r2SCAN run on Zn3Au2Ba [#12], B in an interstitial position finished: binding energy of one added B atom = -1.57 eV, volume that one added B atom takes up = 17.5 Å³, change of the cell's net moment with one B atom added = 0.00 μB
r2SCAN run on Zr2HfN [#36], B in an interstitial position finished: binding energy of one added B atom = 0.84 eV, volume that one added B atom takes up = 7.3 Å³, change of the cell's net moment with one B atom added = 0.00 μB
r2SCAN+rVV10 run on Cd2Mg2TeSe3 [#5], B in an interstitial position finished: binding energy of one added B atom = -3.95 eV, volume that one added B atom takes up = 19.3 Å³, change of the cell's net moment with one B atom added = 1 μB
r2SCAN+U run on MnCo4Ba5O14 [#4], B in an interstitial position finished: binding energy of one added B atom = 5.55 eV, volume that one added B atom takes up = 17.3 Å³, change of the cell's net moment with one B atom added = -3 μB
r2SCAN run on NbIrGe [Pnma], interstitial B finished: binding energy of one added B atom = -0.97 eV, volume that one added B atom takes up = 7.2 Å³, change of the cell's net moment with one B atom added = 0.00 μB
r2SCAN run on GaHf4C2 [#63], B in an interstitial position finished: binding energy of one added B atom = -1.37 eV, volume that one added B atom takes up = 7.5 Å³, change of the cell's net moment with one B atom added = 0.00 μB
r2SCAN run on alpha-V2Sr2O7 [#2], B in an interstitial position finished: binding energy of one added B atom = 0.20 eV, volume that one added B atom takes up = 14.3 Å³, change of the cell's net moment with one B atom added = 3 μB